DFT results

Sn4AsP3 in Pm-3m by PBE -> theoretical density 5.915 g/cm3, average nearest-neighbor distance ⟨dNN⟩ 2.825 Å, a-axis lattice constant 5.651 Å, mean bond length at the P site for 6-fold coordination 2.825 Å, mean bond length at the As site for 6-fold coordination 2.825 Å